Calculated properties

Compound	Space group	System	Functional	Remark	Result	experiment
HfZrSn2Se8	-	sheet	HSE	doubtful: it includes the strain energy of another functional's geometry	ΔE_mix vs. isostructural 2D ZrSnSe4 and 2D HfSnSe4 0.155 meV atom⁻¹	-
AlAs	I-4m2	neutral As vacancy, under +1.5% of biaxial strain in the (001) plane, 32-atom cell, As-rich	PET-OMat-S (machine-learned potential)	-	E_f 3.81 eV	-
NaTl-type LiZn	Fd-3m	(111) surface, 7.1 Å film	GGA-PBE	doubtful: the k-mesh, or the interpolation on it, may be too coarse	electronic DOS in a window of about ±0.2 eV centered on the Fermi energy 0.328 states/eV per atom	-
AuCuSn2	R3	gallium atom occupying a gold lattice site (site 1 of 3), 1 out of 6	PET-MAD-S 1.6 (machine-learned potential)	-	substitutional energy 0.48 eV	-
Re3N(11-20) slab	P-6m2	film thickness 4.2 Å	GGA-PBEsol	-	surface energy 3.99 J m-2	-
high-temperature clinoenstatite (magnesium metasilicate)	C2/c	-	r²SCAN	-	calculated bandgap energy 5.48 eV	MgSiO3 (enstatite, Pbca): band gap = 8.8 eV (300 K, normal-incidence specular reflectance)
pyrite-type palladium diselenide	-	antimony atom occupying a selenium lattice site, 1 out of 16	LDA	-	electronic DOS in a window of about ±0.4 eV centered on the Fermi energy 0.546 states/eV per atom	-
InGa5As6(10-10) slab	P31m	film thickness 12.1 Å	HSE06@PBE	-	calculated bandgap energy 1.78 eV	-